crystal  symmetry  system  method  remark  trapping energy E$_{trap}$ [eV]
AgScSe$_{2}$  P$\bar{3}$m1  self-trapped electron  r2SCAN  no self-trapped carrier was found  0.00